Calculated properties

crystal, system, functional, remark, Δμ_spin of the ferromagnetic slab (coated − uncoated) [μB per molecule]
clean Ni(111), "ordered monolayer of the thiol C8H18S (R-SH → RS* + ½ H2, R = octyl), 5.5 × 10¹⁴ molecules/cm², 2 per cell", optB88-vdW on rev-vdW-DF2 geometries, not checked against measurements; uncertain by about 0.2 μB, -0.3
clean Co(0001), "ordered monolayer of the carboxylic acid C13H23F3O2 (R-COOH → RCOO* + ½ H2, R = 12,12,12-trifluorododecyl), 3.17 × 10¹⁴ molecules/cm², 1 per cell", rev-vdW-DF2, not checked against measurements; uncertain by about 0.2 μB, -0.1